Simulation summary

At the r2SCAN level, Ti at the coincidence interface of Mo(110) with Ti-terminated TiN(111) (optimal segregation site, A = 0.98 nm² per solute, coincidence lattice of 14:13 surface meshes, azimuthal rotation 0.8°, TiN strained by 0.2% and -2.7%) (remark: an idealized interface, with no sites tried inside the TiN) shows a solute-to-nearest-Mo distance for the Ti solute of 2.68 angstrom, an atoms-in-molecules (AIM) charge of the Ti solute atom of 1.20 e, a Hirshfeld spin moment of the Ti solute of 0.00 Bohr magnetons and a site volume of the Ti solute from Voronoi tessellation of 15.7 Å^3.